DFT results

With r²SCAN, we obtain for V$_4$ZrHfH$_8$ [I-4] (remark: doubtful: it includes the strain energy of another functional's geometry) an energy of mixing from HfV2H4 and ZrV2H4 in the I41/a structure of -0.237 meV/atom.